DFT results

## 4H-SiC (space group P63mc), Cl on C's site next to a vacancy of Si, 4H polytype, charge 0, spin 1/2, on the hexagonal site of C and the quasi-cubic site of Si, about C1 symmetry, nucleus: C with 4 Si at 1.88 to 1.90 Å, 2.91 Å from the atom with the most spin
HSE06 hybrid DFT results
¹³C isotropic hyperfine parameter a_iso: 15.6 MHz
axial component b of the carbon-13 hyperfine tensor (A∥ = a + 2b): 6.11 MHz
Voronoi spin population of the atom: 0.052 electrons
Ns↑ − Ns↓ in the atom's PAW sphere: 0.003 electrons
p contribution to the site's PAW-sphere spin magnetisation: 0.032 electrons